Computed values

| formula | space group | theory | result |
|---|---|---|---|
| CoPt₂Cu₃ | P3m1 | MACE-MPA-0 (machine-learned potential) | formation enthalpy -0.05 eV per atom |
| Re₃Ir | I4/mmm | DFT-PBEsol | volume 14.4 Å3/atom |